DFT results

- LaPd2In2 (P21/m, no. 11): r2SCAN computed E_gap 0.00 eV
- Fe2Ir3 (R-3m): r2SCAN E_f -0.08 eV per atom
- La5Y11O24 (P1): r2SCAN stiffness matrix element C44 58.2 GPa, stiffness matrix element C55 52.8 GPa, stiffness matrix element C66 53.5 GPa, stiffness matrix element C14 -0.2 GPa, stiffness matrix element C15 -0.9 GPa, stiffness matrix element C16 0.5 GPa
- ThPaSbN2 (I4mm, no. 107): r2SCAN absolute value of the nuclear quadrupole coupling constant of antimony 39.5 MHz, highest zero-field quadrupole resonance frequency of the Sb nuclei 11.9 MHz, zz component of the N electric-field-gradient tensor in its principal axis system 0.73 ×10²¹ V/m², (V_xx − V_yy)/V_zz at the N site 0.36, absolute value of the nuclear quadrupole coupling constant of nitrogen 0.358 MHz, highest zero-field quadrupole resonance frequency of the N nuclei 0.301 MHz
- LaPt2Si3 (I4/mmm, no. 139): r2SCAN ρλ product along the least favorable axis 25.1 ×10⁻¹⁶ Ω m²
- HfCo2SiC (Cmcm, no. 63): r2SCAN 5d orbital population per Hf atom (occupied states) 3.0, 3d orbital population per Co atom (occupied states) 7.8, E_F-referenced center of mass of the occupied Co 3d partial DOS -2.72 eV, 3p orbital population per Si atom (occupied states) 3.0, E_F-referenced center of mass of the occupied Si 3p partial DOS -4.53 eV, 2p orbital population per C atom (occupied states) 3.3
- Li7Ca2CuN4 (Imm2, no. 44): r2SCAN shifted to the HSE06 gap computed absorption onset energy minus bandgap 0.25 eV, photon energy at which the direct absorption coefficient reaches 10 μm⁻¹ 2.76 eV, absorption coefficient at 589 nm from direct transitions 5.9 per μm, theoretical maximum power conversion efficiency of a 0.5 μm thick solar cell from direct absorption 24.5 %
- LiSiB (F-43m, no. 216): r2SCAN energy separation between the two highest valence bands 0.00 eV